CdInAlO4 (Imma), +1.5% biaxial strain in the (001) plane by optB86b-vdW => hole conductivity effective mass (directional harmonic mean) 1.341 mₑ
Li2PbGeS4 (I-4, no. 82) by PBE+D3 => hole conductivity effective mass (directional harmonic mean) 0.975 mₑ
HfSi5N8 (Pm, no. 6) by AM05 => hole conductivity effective mass (directional harmonic mean) 1.119 mₑ
BaMgF2Cl2 (Cm, no. 8) by RPBE (remark: doubtful) => hole conductivity effective mass (directional harmonic mean) 1.764 mₑ
CrOCl, sheet by PBE+U => hole conductivity effective mass (directional harmonic mean) 0.891 mₑ, maximum spin magnetic moment on a single atom 2.969 μ_B
CdSn2SSe2 (P3m1, no. 156), keeping the PbSn2SSe2 lattice by DFT-PBEsol (remark: doubtful: the gap is so narrow that the bands may be inverted) => hole conductivity effective mass (directional harmonic mean) 0.283 mₑ
In4GaAl2P7 (R3m, no. 160), under uniaxial strain of -1.5% in the [11-20] direction by DFT-PBE => hole conductivity effective mass (directional harmonic mean) 0.202 mₑ, E(ε) − E(0) 1.703 meV atom⁻¹, applied uniaxial stress (σ > 0 for tension) -1.501 GPa
rutile GeO2 by DFT-r2SCAN => hole conductivity effective mass (directional harmonic mean) 1.302 mₑ
ordered KCl0.6Br0.4 (R-3m, no. 166), under +3.6% shear between [0001] and [11-20] by WC => hole conductivity effective mass (directional harmonic mean) 2.071 mₑ
ordered Ta0.5Nb0.5SbO5 (Pm, no. 6) by vdW-DF-C09 => hole conductivity effective mass (directional harmonic mean) 2.582 mₑ
ScCu3Se3 (R-3, no. 148) by vdW-DF => hole conductivity effective mass (directional harmonic mean) 0.329 mₑ
InCu7O4 (P2/m, no. 10), +3% (100) biaxial strain, out-of-plane dimension fixed by DFT-PBE (remark: doubtful) => hole conductivity effective mass (directional harmonic mean) 1.166 mₑ, E(ε) − E(0) 12.23 meV atom⁻¹
calcite-type GaBO3 (R-3c, no. 167), +3% (10-10) biaxial strain, out-of-plane dimension fixed by DFT-r2SCAN (remark: doubtful) => hole conductivity effective mass (directional harmonic mean) 1.743 mₑ
Sc2Al3BN6 (Cm, no. 8) by DFT-r2SCAN (remark: doubtful) => hole conductivity effective mass (directional harmonic mean) 3.742 mₑ
GaAl2B2N5 (Cm, no. 8), under uniaxial strain of -2% in the [001] direction by DFT (LDA) (remark: doubtful) => hole conductivity effective mass (directional harmonic mean) 0.869 mₑ
Ge5HfN8 (I-4, no. 82) by GLLB-SC => hole conductivity effective mass (directional harmonic mean) 1.149 mₑ
vacancy-ordered double perovskite Rb2SnCl6 (Fm-3m) by WC (remark: doubtful) => hole conductivity effective mass (directional harmonic mean) 1.474 mₑ
ordered PbHf0.5Zr0.5O3 (Fm-3m, no. 225) by DFT-PBEsol (remark: doubtful) => hole conductivity effective mass (directional harmonic mean) 0.709 mₑ
BiSbO4 (P2_1/c, no. 14), biaxial ε∥ = -3%, (001) plane by DFT-PBEsol (remark: doubtful) => hole conductivity effective mass (directional harmonic mean) 1.544 mₑ
ordered AlP0.5As0.5 (Cm, no. 8), pressure: 1.5 GPa by DFT-PBEsol => hole conductivity effective mass (directional harmonic mean) 0.295 mₑ
InS, 2D sheet, uniaxially strained by +1.2% along a shortest lattice vector by DFT-PBEsol (remark: doubtful) => hole conductivity effective mass (directional harmonic mean) 3.981 mₑ
ordered Ge0.25Si0.75 (P3m1, no. 156), pressure: 2 GPa by revPBE => hole conductivity effective mass (directional harmonic mean) 0.203 mₑ
SnSi5Ge6 (C2, no. 5), under uniaxial strain of +3% in the [010] direction by DFT-PBEsol (remark: doubtful: the gap is so narrow that the bands may be inverted) => hole conductivity effective mass (directional harmonic mean) 0.106 mₑ
Al3As2Sb (Imm2, no. 44) by DFT (LDA) (remark: doubtful) => hole conductivity effective mass (directional harmonic mean) 0.223 mₑ